DFT results

amorphous InGaZnO4 with a low mass density of 5.24 g cm⁻³, Ga atom (with a share of the trapped electrons; neighbours O at 1.88, 1.89 and 1.90 Å; nearest metal Ga at 2.57 Å; 1.6 Å from the defect) at an O vacancy (charge 0; the missing O was bonded to 2 Ga and 2 Zn; nearest metals Ga at 1.5 Å, Ga at 1.6 Å, Zn at 2.5 Å, Zn at 3.3 Å and Zn at 3.6 Å) / r²SCAN (remark: such values missed their lab check; a learned potential made the glass) / nuclear quadrupole coupling constant C_Q of ⁷¹Ga 15.6 MHz / quadrupole asymmetry parameter η 0.25